Calculated properties

Within TPSSh, Se_O (next to 2 Al and 1 Ti) in Al4GeO10Ti (Amm2) (substitution level 1/30) is found to have a computed largest gap near EF of 3.046 eV and a computed energy gap between occupied and unoccupied states of 3.046 eV.
Measurements on CdSe0.4Te0.6 (alloy) find a band gap of 1.32 eV (minimum of gap versus composition). Within HSE12, Cd5Se2Te3 (Imm2) is found to have a computed largest gap near EF of 1.613 eV and a computed energy gap between occupied and unoccupied states of 1.613 eV.
Within HISS, Sb_Bi in Bi2O2Se (I4/mmm) (substitution level 1/18) is found to have a computed largest gap near EF of 1.754 eV and a computed energy gap between occupied and unoccupied states of 1.754 eV.
CaO4W (C2/c) was studied in B1WC, where its computed largest gap near EF equals 5.580 eV and its computed energy gap between occupied and unoccupied states equals 5.580 eV.
Neutral V_Sb (next to 2 S and 4 Te) in a sheet of SSb4Te5 (cell size N_atoms = 40) was studied in HSE, where its computed largest gap near EF equals 0.866 eV and its computed energy gap between occupied and unoccupied states equals 0.000 eV.
Neutral O_i in AsAuO4 (I-4) (cell size N_atoms = 48) was studied in r²SCAN, where its computed largest gap near EF equals 1.794 eV and its computed energy gap between occupied and unoccupied states equals 1.794 eV.
Ti_Sc in GaInN3Sc (P-3m1) (substitution level 1/8) was studied in MGGAC, where its computed largest gap near EF equals 1.929 eV and its computed energy gap between occupied and unoccupied states equals 0.000 eV.
Co substituting for Ni in inverse spinel NiFe2O4 (Imma) (1 in 4) was studied in r2SCAN+rVV10, where its computed largest gap near EF equals 0.337 eV and its computed energy gap between occupied and unoccupied states equals 0.000 eV.
Within mBEEF, HfS2Se2Zr (P3m1) is found to have a computed largest gap near EF of 1.044 eV and a computed energy gap between occupied and unoccupied states of 1.044 eV.
When undoped O4SiZr (body-centred tetragonal, I41/amd) is measured, the band gap is 6.5 eV (approximate). Within r2SCAN0, H_O in O4SiZr (I4_1/amd) (substitution level 1/24) is found to have a computed largest gap near EF of 5.046 eV, a computed energy gap between occupied and unoccupied states of 2.168 eV, a net spin magnetization integrated over the cell of 1 μB and a largest local magnetic moment (spin contribution) of 0.239 μB.
Within HSE, In_Sn in GeSi10Sn (Pmm2) (substitution level 1/4) is found to have a computed largest gap near EF of 0.411 eV and a computed energy gap between occupied and unoccupied states of 0.000 eV.
Within HSE, Cd6SSe2Te3 (Cm) is found to have a computed largest gap near EF of 1.206 eV and a computed energy gap between occupied and unoccupied states of 1.206 eV.
Neutral Cl_Br in a sheet of BrClZr (cell size N_atoms = 36) was studied in r2SCAN+rVV10+SOC, where its computed largest gap near EF equals 1.095 eV and its computed energy gap between occupied and unoccupied states equals 1.095 eV.
B2PSb (R3m) was studied in GGA-PBEsol, where its computed largest gap near EF equals 0.268 eV and its computed energy gap between occupied and unoccupied states equals 0.268 eV.
Neutral He_i in AgBr2GaI2 (P1) (cell size N_atoms = 30) was studied in HSE, where its computed largest gap near EF equals 3.716 eV and its computed energy gap between occupied and unoccupied states equals 3.716 eV.
AsNaNiO4 (R-3) was studied in HISS, where its computed largest gap near EF equals 5.730 eV, its computed energy gap between occupied and unoccupied states equals 5.730 eV and its largest local magnetic moment (spin contribution) equals 1.778 μB.
S_Se (next to 3 Be and 1 Mg) in Be2MgSe3 (Cc) (doped with 4.17% sulfur) was studied in GGA-PBEsol, where its computed largest gap near EF equals 2.507 eV and its computed energy gap between occupied and unoccupied states equals 2.507 eV.
A neutral As vacancy (next to 4 Al) in InAl5As6 (C2) (48-atom cell) was studied in M06-SX, where its computed largest gap near EF equals 1.025 eV, its computed energy gap between occupied and unoccupied states equals 0.629 eV, its net spin magnetization integrated over the cell equals 1 μB and its largest local magnetic moment (spin contribution) equals 0.083 μB.
Neutral V_Cs (14-fold site) in Bi2Cs5Cu (R-3m) (cell size N_atoms = 32) was studied in GGA-PBEsol, where its computed largest gap near EF equals 0.491 eV and its computed energy gap between occupied and unoccupied states equals 0.000 eV.
Within HSE, GeSi7 (P2/c) is found to have a computed largest gap near EF of 1.141 eV and a computed energy gap between occupied and unoccupied states of 1.141 eV.
Br2Sr2Te (P-3m1) was studied in r2SCAN+D3(BJ), where its computed largest gap near EF equals 3.334 eV and its computed energy gap between occupied and unoccupied states equals 3.334 eV.
Neutral V_In (site 2 of 2) in Ga2In3N5 (Imm2) (cell size N_atoms = 30) was studied in HSE, where its computed largest gap near EF equals 1.202 eV, its computed energy gap between occupied and unoccupied states equals 1.202 eV, its net spin magnetization integrated over the cell equals 3 μB and its largest local magnetic moment (spin contribution) equals 0.732 μB.
Measurements on undoped GaSe (hexagonal, P63/mmc) find a band gap of 2.09 eV. Within rVV10, C_Se in β-GaSe (P6_3/mmc) (substitution level 1/16) is found to have a computed largest gap near EF of 0.210 eV and a computed energy gap between occupied and unoccupied states of 0.120 eV.
Within DD-r2SCANH, neutral Sn_Pb (site 1 of 2) in Pb3S4Sn (Pmn2_1) (cell size N_atoms = 32) is found to have a computed largest gap near EF of 1.346 eV and a computed energy gap between occupied and unoccupied states of 1.346 eV.